Simulation summary

With r2SCAN meta-GGA, we obtain for NdGaSb2 in I-42d a formation energy of the most stable exchange antisite pair of 0.83 eV.

Calculations on LaPd3Se4 in Pm-3n, No. 223 with r2SCAN+rVV10 yield a calculated band gap of 0.0 eV.

With r2SCAN+U, we obtain for Al2MoO6 in P42/mnm, No. 136 a degree of elongation of the equilibrium particle shape of 1.74, a flatness of the Wulff polyhedron of 1, a surface area fraction of the dominant form on the equilibrium crystal shape of 45 %, a mean specific surface energy of the Wulff polyhedron of 1.03 J/m2, an E_f of a 5 nm nanoparticle of -2.614 eV/atom and an equilibrium morphology sphericity of 0.89.

With r2SCAN meta-GGA, we obtain for MgMo2O4 in Fd-3m, No. 227 (bands: r2scan) a frontier d-band width W of 3.20 eV, a maximum hopping amplitude t_max of the frontier d bands of 0.516 eV and an energy spread of the frontier d-orbital levels of 0.18 eV.